DFT results

Al (space group Fm$\bar{3}$m, cubic), random distribution of interstitial oxygen, 12.0 defects per 100 lattice sites, static lattice, directionally averaged by r²SCAN + Kubo-Greenwood on PBEsol geometries (remark: not checked against measurements) → residual (zero-temperature) resistivity 36.1 uOhm cm, specific residual resistivity of the defects ρ$_{0}$/c 3.0 μΩ cm per % of sites
Al$_{3}$Li (space group Pm$\bar{3}$m, cubic), site-exchange disorder, LRO parameter 0.00, ordered = 1, random = 0, no phonons, orientation-averaged by LDA + Kubo-Greenwood on PBEsol geometries (remark: not checked against measurements) → residual (zero-temperature) resistivity 26.2 uOhm cm